| crystal | symmetry | case | functional | remark | result |
|---|---|---|---|---|---|
| IrPtTe₆ | #148 | Fe atom occupying an Ir lattice site, site fraction 1/4 | DFT (PBEsol) | - | density of states within about 0.4 eV of the Fermi energy 0.428 states/eV per atom |
| ZrPtAl | #189 | - | DFT (r2SCAN) | doubtful: the cells may differ in a second way, such as a distortion that only some of them made, so their differences needn't come from the stated change | density of states within about 0.4 eV of the Fermi energy 0.583 states/eV per atom |
| Sr₆RhPt | #163 | neutral interstitial Pt, 32-atom simulation cell | r2SCAN+SOC | - | density of states within about 0.4 eV of the Fermi energy 0.565 states/eV per atom |
| LaMnRuP2 | I-4m2 | neutral La vacancy, 25-atom cell | rev-vdW-DF2 | - | density of states within about 0.4 eV of the Fermi energy 0.754 states/eV per atom |
| TiMo₃S₄Se₂Te₂ | #8 | - | r2SCAN+D3(BJ) | - | density of states within about 0.4 eV of the Fermi energy 0.424 states/eV per atom |
| TaW₃S₅Se₃ | #1 | Br atom occupying a Se lattice site (site 3 of 3), site fraction 1/6 | r2SCAN+D3(BJ) | - | density of states within about 0.4 eV of the Fermi energy 0.232 states/eV per atom |
| La2Pt4AlSi3 | C222 | neutral Si interstitial, 30-atom cell | hybrid DFT (HSE06) | - | density of states within about 0.4 eV of the Fermi energy 0.351 states/eV per atom |
| SrRuO3 | I4/mcm | Si substituting for O (6-fold site), 1 in 24 | DFT (PBEsol) | - | density of states within about 0.4 eV of the Fermi energy 0.516 states/eV per atom; spin polarisation in the vicinity of the Fermi level -14.09 %; total magnetization of the cell 12.81 μ_B; largest single-site spin moment (m_max) 1.101 μ_B |